Simulation summary

formula & space group & functional & E_form [eV/atom] \\
\hline
monoclinic NbO5Sb & Cc, monoclinic & DFT-PBE & -2.00 \\
cubic ordered Zn0.75Cd0.25S & P-43m, cubic & DFT-PBEsol & -0.77 \\